Simulation summary

## Sb4MnSe8 in R-3m, using the Ti4MnSe8 cell parameters
PBEsol+DMFT results
largest paramagnetic-state d-shell local moment at long times: 3.286 μ_B
maximum instantaneous local moment of a d shell: 3.499 μ_B

## Hg3GeO4 in P1, +0.75% biaxial strain in the (100) plane
LDA results
directional harmonic mean hole mass ⟨1/mh*⟩⁻¹: 1.183 m_e

## TcCuF6 in R-3, (0001)-plane biaxial strain: -1.5%
r2SCAN results
calculated electronic band gap: 0.0 eV

## NbSnPtTe6 in R3, (0001)-plane biaxial strain: -1%
rVV10 results
cell volume per atom: 30 A^3/atom